Computed values

Mn4Fe3Al2 (space group P-1) by r²SCAN → minimum swap energy ΔE_swap over pairs of unlike atoms -0.21 eV
zinc-blende AlAs (space group F4̄3m, cubic), elements: metals by LDA → minimum swap energy ΔE_swap over pairs of unlike atoms 4.16 eV
C1 Ga1 V2 (space group P6₃/mmc, hexagonal) by r²SCAN → minimum swap energy ΔE_swap over pairs of unlike atoms 3.41 eV
AgSbTe (space group Pnma), elements: metals by r²SCAN → minimum swap energy ΔE_swap over pairs of unlike atoms 0.97 eV
half-Heusler TaRuSb by r²SCAN+rVV10 → minimum swap energy ΔE_swap over pairs of unlike atoms 3.05 eV
As3 Bi4 S1 (space group Pm, monoclinic) by r²SCAN+rVV10 → minimum swap energy ΔE_swap over pairs of unlike atoms 0.68 eV
PdBe2 (space group Fddd) by r²SCAN → minimum swap energy ΔE_swap over pairs of unlike atoms 1.69 eV
O7 Ti1 V2 (space group Pa3̄, cubic) by r²SCAN → minimum swap energy ΔE_swap over pairs of unlike atoms 1.33 eV
B8 Mn3 Mo3 (space group Pmm2, orthorhombic) by r²SCAN → minimum swap energy ΔE_swap over pairs of unlike atoms 0.34 eV
Ag2 Ge1 Mg1 Se4 (space group Pc, monoclinic), elements: metals by r²SCAN+rVV10 → minimum swap energy ΔE_swap over pairs of unlike atoms 0.23 eV
Fe2 Ga1 (space group Pnma, orthorhombic) by r²SCAN → minimum swap energy ΔE_swap over pairs of unlike atoms 0.66 eV
Fe4 Ir13 Nd2 (space group R3m, rhombohedral) by r²SCAN → minimum swap energy ΔE_swap over pairs of unlike atoms 0.08 eV